{"formula": "monoclinic Ta₂S₃", "sg": "P2₁/m", "xc": "r2SCAN", "least unscreened plasma energy over polarisations [eV]": 1.19, "lowest plasmon [eV]": 21.48, "width of hyperbolic range [eV]": 0.00}
{"formula": "Cu3Al", "sg": "P63/mmc", "xc": "r2SCAN", "least unscreened plasma energy over polarisations [eV]": 7.68, "lowest plasmon [eV]": 13.83}
{"formula": "Mo2N", "sg": "Pbcn", "xc": "r2SCAN", "least unscreened plasma energy over polarisations [eV]": 2.99, "lowest plasmon [eV]": 23.16}